Within HSE06 (partly with r2SCAN force constants) + T-matrix and Boltzmann transport, the point defect Y_Si in 3C-SiC [F-43m] (net charge: +1, unpaired electrons: 2, free-carrier scattering omitted) (remark: the same calculation in r2SCAN missed its lab check on dopants that give free carriers; the defect's scattering is probably a little low; leaves out scattering by the defect's spin or reorientation; may not be converged in the phonon mesh; rough, as it's largely extrapolated to long waves; from a small supercell, whose images affect the defect strongly) is found to have a κph (T = 300 K, n_def = 1 × 10²¹ cm⁻³) of 50.1 W m⁻¹ K⁻¹.